Simulation summary

HSE06 gives Zn3Sn3SbP5 in Cm (remark: doubtful: it includes the strain energy of another functional's geometry) a formation energy per atom of -0.1 eV per atom.
LDA gives In<sub>3</sub>AlP<sub>3</sub>Sb in R3m, No. 160 (remark: doubtful: it includes the strain energy of another functional's geometry) a formation energy per atom of -0.2 eV per atom.
vdW-DF3-opt1 gives Sc2HfGa5 in I4mm (remark: doubtful: it includes the strain energy of another functional's geometry) a formation energy per atom of -0.5 eV per atom.
r2SCAN predicts that MoIr2Cu in P4/mmm has a formation energy per atom of -0.1 eV per atom.
PBEsol gives Cr2MoRh6Pt3 in C2/m a formation energy per atom of -0.2 eV per atom.
HSE06 gives Au<sub>3</sub>NbSeS<sub>2</sub>Te in Cm, No. 8 a formation energy per atom of -0.4 eV per atom.
OFR2 predicts that BaMg<sub>2</sub>As<sub>2</sub> in I4/mmm, No. 139 has a formation energy per atom of -1.0 eV per atom.
HSE06 predicts that TiVSn<sub>2</sub>O<sub>8</sub> in Immm, No. 71 (remark: doubtful: it includes the strain energy of another functional's geometry) has a formation energy per atom of -2.3 eV per atom.
optB88-vdW predicts that Sc<sub>3</sub>ZnGa<sub>2</sub> in P4/mmm, No. 123 (remark: doubtful: it includes the strain energy of another functional's geometry) has a formation energy per atom of -0.6 eV per atom.
r2SCAN predicts that Ta<sub>4</sub>AsP<sub>7</sub> in P1, No. 1 has a formation energy per atom of -0.7 eV per atom.
HSE06 gives Hf<sub>2</sub>Zr<sub>3</sub>Zn in P4/mmm, No. 123 (remark: doubtful: it includes the strain energy of another functional's geometry) a formation energy per atom of -0.1 eV per atom.
PBEsol gives RbNiH in Cmcm, No. 63 a formation energy per atom of 0.1 eV per atom.
LDA gives ZrZnInAl in Pmmm, No. 47 a formation energy per atom of -0.4 eV per atom.
MACE-MPA-0 (machine-learned potential) predicts that Ca<sub>2</sub>BiNbO<sub>6</sub> in C2/m, No. 12 has a formation energy per atom of -2.6 eV per atom.
r2SCAN predicts that magnesium thioaluminate in P-42m, No. 111 has a formation energy per atom of -1.4 eV per atom.
HSE06 predicts that AgBi₂In₂Pd in F222, no. 22 has a formation energy per atom of -0.2 eV per atom.
WC predicts that ScNaF4 in P4/mmm has a formation energy per atom of -3.5 eV per atom.
MACE-MPA-0 (machine-learned potential) gives Al<sub>4</sub>HfTiO<sub>10</sub> in Amm2, No. 38 a formation energy per atom of -3.2 eV per atom.
BLYP+D3(BJ) gives InGa2Al2As5 in I-4m2 (remark: doubtful: it includes the strain energy of another functional's geometry) a formation energy per atom of -0.4 eV per atom.
MACE-MPA-0 (machine-learned potential) gives Y<sub>3</sub>Pt<sub>2</sub>Zn in P4/mmm, No. 123 a formation energy per atom of -0.9 eV per atom.
vdW-DF gives TaTi<sub>3</sub>C<sub>2</sub>N<sub>2</sub> in I4/mmm, No. 139 a formation energy per atom of -1.4 eV per atom.
PET-OMat-S (machine-learned potential) gives HfRhPtAl in I-4m2, No. 119 a formation energy per atom of -1.0 eV per atom.
r2SCAN+rVV10+SOC predicts that Hg<sub>2</sub>Zn<sub>3</sub>STe<sub>4</sub> in R3m, No. 160 has a formation energy per atom of -0.4 eV per atom.
HSE06 predicts that RbNaTeBr<sub>6</sub> in P312, No. 149 (remark: doubtful: it includes the strain energy of another functional's geometry) has a formation energy per atom of -1.1 eV per atom.